With hybrid DFT (HSE06), we obtain for GaAlY2O6 in P21/c a Ga–neighbour distance averaged over the 6 closest atoms of 1.985 Å and an Al–neighbour distance averaged over the 6 closest atoms of 1.914 Å.